First-principles data

compound  symmetry  case  method  share of the lattice thermal conductivity that is tunnelling between modes at 300 K by the Boltzmann equation in r2SCAN, with one element's mass changed [%]  share of the heat-carrying phonons' scattering that is by four-phonon collisions at 300 K by the Boltzmann equation in r2SCAN, with one element's mass changed [%]  free path beyond which half of the heat is carried at 300 K by the Boltzmann equation in r2SCAN, with one element's mass changed [nm]  lattice thermal conductivity along a at 300 K by the Boltzmann equation in r2SCAN, with one element's mass changed [W/(m K)]  lattice thermal conductivity along b at 300 K by the Boltzmann equation in r2SCAN, with one element's mass changed [W/(m K)]  lattice thermal conductivity along c at 300 K by the Boltzmann equation in r2SCAN, with one element's mass changed [W/(m K)]
Sr3Ga3TaSi2O14  P321  temperature: 300, mass of: Ga, mass: 27.0  Boltzmann equation in r2SCAN, with Ga's mass set to 27  28.27  12.8  8.6  1.61  1.61  2.34
trigonal GaSiO₃  P3̄1m, #162  temperature: 300, mass of: Ga, mass: 27.0  Boltzmann equation in r2SCAN, with Ga's mass set to 27  1.50  2.9  116.7  40.14  40.14  31.68
MgGa2S4  I-4  temperature: 300, mass of: Ga, mass: 27.0  Boltzmann equation in r2SCAN+rVV10, with Ga's mass set to 27  1.00  7.0  81.5  10.69  10.69  14.99
orthorhombic CaHfO₃  Pnma, #62  temperature: 300, mass of: Ca, mass: 10.0  Boltzmann equation in r2SCAN, with Ca's mass set to 10  8.00  9.0  47.3  5.90  6.44  7.06
HoGaO3  Pnma  temperature: 300, mass of: Ho, mass: 40.1  Boltzmann equation in r2SCAN, with Ho's mass set to 40.1  9.48  6.1  32.1  7.52  8.25  8.11
rhombohedral NaHoSe₂  R3̄m, #166  temperature: 300, grain: 20, mass of: Na, mass: 6.9  Boltzmann equation in r2SCAN, with Na's mass set to 6.9  1.76  10.5  21.1  5.01  5.01  1.91
tetragonal La₂ReO₅  I4/m, #87  temperature: 300, mass of: O, mass: 7.4  Boltzmann equation in r2SCAN, with O's mass set to 7.4  4.49  4.7  74.2  8.10  8.10  8.23
rhombohedral ordered AlAs₀.₅P₀.₅  R3m, #160  temperature: 300, mass of: Al, mass: 69.7  Boltzmann equation in r2SCAN, with Al's mass set to 69.7  0.17  8.3  308.8  48.89  48.89  44.22
wurtzite-stannite Cu₂ZnGeS₄  -  temperature: 300, mass of: Ge, mass: 28.1  Boltzmann equation in r2SCAN, with Ge's mass set to 28.1  2.00  13.0  209.3  8.14  7.14  8.88
tetragonal Mg₄TeSe₂S  I4̄2m, #121  temperature: 300, mass of: Mg, mass: 65.4  Boltzmann equation in r2SCAN, with Mg's mass set to 65.4  1.34  11.1  99.0  8.89  8.89  8.66
YWN2  P-1  temperature: 300, mass of: W, mass: 40.0  Boltzmann equation in r2SCAN, with W's mass set to 40  1.77  2.0  60.9  19.55  16.31  13.64
orthorhombic AlSiCN  Pmn2₁, #31  temperature: 300, mass of: Al, mass: 54.0  Boltzmann equation in r2SCAN, with Al's mass set to 54  0.04  1.7  504.4  205.12  149.75  158.26